| Compound | Case | Method | Remark | Result |
|---|---|---|---|---|
| free-standing ZrO<sub>2</sub> slab (parent phase: monoclinic P21/c, orientation: (-101), cation layers: 8) | pristine surfaces, ε<sub>biaxial</sub> = -1.5% | r2SCAN+rVV10 | not checked against measurements | layer-averaged cation Bader charge (cation layer 1 from the surface, mean of top and bottom) 2.61 e; layer-averaged cation Bader charge (cation layer 2 from the surface, mean of top and bottom) 2.67 e; layer-averaged cation Bader charge (cation layer 3 from the surface, mean of top and bottom) 2.67 e; layer-averaged cation Bader charge (cation layer 4 from the surface, mean of top and bottom) 2.67 e |
| a free-standing (110) film of 8 cation layers cut from monoclinic (P21/c) HfO2 | with 3 × (O added as a peroxide) on each face per 38 Å² cell | r2SCAN+rVV10 | not checked against measurements | layer-averaged cation Bader charge (cation layer 1 from the surface, mean of top and bottom) 2.60 e; layer-averaged cation Bader charge (cation layer 2 from the surface, mean of top and bottom) 2.65 e; layer-averaged cation Bader charge (cation layer 3 from the surface, mean of top and bottom) 2.65 e; layer-averaged cation Bader charge (cation layer 4 from the surface, mean of top and bottom) 2.65 e |
| free-standing (111) slab of nonpolar orthorhombic (Pbcn) Hf<sub>0.5</sub>Zr<sub>0.5</sub>O<sub>2</sub> with 2 cation layers | 4.9 x 5.7 x 5.2 Å reference cell for hkl, interleaved Hf and Zr planes, uncovered surfaces | r2SCAN+rVV10 | not checked against measurements; the film left that phase as it relaxed, and what it became depends on the search | layer-averaged cation Bader charge (cation layer 1 from the surface, mean of top and bottom) 2.62 e |
| a free-standing (110) film of 4 cation layers cut from rutile (P42/mnm) SnO2 | 2×1 cell, with 2 × (O replaced by NH) on each face per 43 Å² cell | r2SCAN+rVV10 | not checked against measurements | layer-averaged cation Bader charge (cation layer 1 from the surface, mean of top and bottom) 2.44 e; layer-averaged cation Bader charge (cation layer 2 from the surface, mean of top and bottom) 2.60 e |
| free-standing α-Al<sub>2</sub>O<sub>3</sub> in the corundum structure (R-3c, (0001) slab, thickness = 8 cation layers) | 1 adsorbed NH<sub>3</sub> per face per 20 Å² surface unit cell, indices based on a 4.8 × 4.8 × 13.0 Å unit cell | r2SCAN+rVV10 | not checked against measurements | layer-averaged cation Bader charge (cation layer 1 from the surface, mean of top and bottom) 2.49 e; layer-averaged cation Bader charge (cation layer 2 from the surface, mean of top and bottom) 2.52 e; layer-averaged cation Bader charge (cation layer 3 from the surface, mean of top and bottom) 2.52 e; layer-averaged cation Bader charge (cation layer 4 from the surface, mean of top and bottom) 2.52 e |
| a free-standing (0001) film of 2 cation layers cut from wurtzite (P63mc) AlN | 2×2 cell, with 1 × (N³⁻ added on the positive face and N³⁻ taken off on the negative face) per 33 Å² cell, faces named by its polarization as cut | r2SCAN+rVV10 | not checked against measurements; the film left that phase as it relaxed, and what it became depends on the search; the phase may yet survive in DFT | average net cation charge from Bader analysis in cation layer 1, counted from the face with positive bound charge 2.38 e; average net cation charge from Bader analysis in cation layer 2, counted from the face with positive bound charge 2.28 e |
| free-standing α-Ga<sub>2</sub>O<sub>3</sub> in the corundum structure (R-3c, (11-20) slab, thickness = 2 cation layers) | indices in the a, b, c = 5.0, 5.0, 13.4 Å setting, adsorbate-free | r2SCAN+rVV10 | not checked against measurements; it may have no barrier to the lower form; only metastable | layer-averaged cation Bader charge (cation layer 1 from the surface, mean of top and bottom) 1.91 e |
| unsupported MgO(110) film (NaCl structure, Fm-3m, 10 cation layers) | pristine surfaces, ε<sub>biaxial</sub> = +2% | r2SCAN+rVV10 | not checked against measurements | layer-averaged cation Bader charge (cation layer 1 from the surface, mean of top and bottom) 1.66 e; layer-averaged cation Bader charge (cation layer 2 from the surface, mean of top and bottom) 1.67 e; layer-averaged cation Bader charge (cation layer 3 from the surface, mean of top and bottom) 1.68 e; layer-averaged cation Bader charge (cation layer 4 from the surface, mean of top and bottom) 1.67 e; layer-averaged cation Bader charge (cation layer 5 from the surface, mean of top and bottom) 1.67 e |
| self-supporting (001)-cut sheet of tetragonal anatase (I41/amd) TiO<sub>2</sub> made up of 5 layers of cations | without adsorbed species | r2SCAN+rVV10 | not checked against measurements | layer-averaged cation Bader charge (cation layer 1 from the surface, mean of top and bottom) 2.28 e; layer-averaged cation Bader charge (cation layer 2 from the surface, mean of top and bottom) 2.36 e; layer-averaged cation Bader charge (cation layer 3 from the surface, mean of top and bottom) 2.37 e |
| free-standing (110)-cut slab of CaF₂-type CeO<sub>2</sub> (Fm-3m) containing 8 cation planes | exchange of one O for 2 F on both faces, 1 per face per 42 Å² cell | r2SCAN+rVV10 | not checked against measurements | layer-averaged cation Bader charge (cation layer 1 from the surface, mean of top and bottom) 2.40 e; layer-averaged cation Bader charge (cation layer 2 from the surface, mean of top and bottom) 2.39 e; layer-averaged cation Bader charge (cation layer 3 from the surface, mean of top and bottom) 2.39 e; layer-averaged cation Bader charge (cation layer 4 from the surface, mean of top and bottom) 2.38 e |
| isolated ZnO(10-10) slab of 6 cation planes built from the P6_3mc wurtzite phase | without adsorbed species | r2SCAN+rVV10 | not checked against measurements | layer-averaged cation Bader charge (cation layer 1 from the surface, mean of top and bottom) 1.24 e; layer-averaged cation Bader charge (cation layer 2 from the surface, mean of top and bottom) 1.26 e; layer-averaged cation Bader charge (cation layer 3 from the surface, mean of top and bottom) 1.27 e |
| a free-standing (100) film of 8 cation layers cut from rock salt (Fm-3m) GaN | bare | r2SCAN+rVV10 | not checked against measurements | layer-averaged cation Bader charge (cation layer 1 from the surface, mean of top and bottom) 1.67 e; layer-averaged cation Bader charge (cation layer 2 from the surface, mean of top and bottom) 1.71 e; layer-averaged cation Bader charge (cation layer 3 from the surface, mean of top and bottom) 1.74 e; layer-averaged cation Bader charge (cation layer 4 from the surface, mean of top and bottom) 1.73 e |